First-principles data

Ir2S3 (iridium sulfide) (No. 60) by r²SCAN => 1D u_rms(Ir) at 298 K 0.050 Å, 1D u_rms(S) at 298 K 0.057 Å
Ba2TeSe2 (No. 139) by r2SCAN + spin-orbit coupling => ratio of a-axis electrical conductivity to relaxation time at 900 K without doping 0.00099 ×10¹⁸ per Ω m s, conductivity-to-relaxation-time ratio (undoped, c direction, 900 K) 0.0024 ×10¹⁸ per Ω m s
SiS2 (No. 14), T/K = 300 by r2SCAN+rVV10 => median mean free path (MFP) of heat-conducting phonons 22 nm, median velocity of the phonons responsible for heat conduction 2.2 km s⁻¹, median τ of heat-carrying phonons 8.7 ps
Mg2CoNb2O8 (magnesium cobalt niobium oxide) (No. 15) by r2SCAN+U and HSE06 => highest longitudinal-optic (LO) polar mode frequency 865 1/cm